First-principles data

Calculations on the Ga-Bi compound GaBi2 (space group I4/mmm) with DFT (PBEsol) yield a calculated band gap Eg of 0.0 eV.
With r2SCAN meta-GGA, we obtain for the (001) surface of gadolinium disulfide (space group P21/c) (t_film = 11.6 Å) a largest local magnetic moment (spin contribution) of 7.001 Bohr magnetons.
Calculations on an isolated sheet of SbBO3 with DFT-LDA yield an E_vac − E_VBM of 6.3 eV.
With r2SCAN meta-GGA, we obtain for Ag substituting for Rh in YRhBi2 (space group C2/m) (1 in 8) (remark: doubtful: the cells may differ in a second way, such as a distortion that only some of them made, so their differences needn't come from the stated change) a cell parameter a of 6.507 Å, a b of 6.712 Å, a lattice constant c of 9.773 Å, a mean distance between the dopant and its 12 nearest neighbours of 3.130 Å and a relative change in volume per atom of 2.134 %.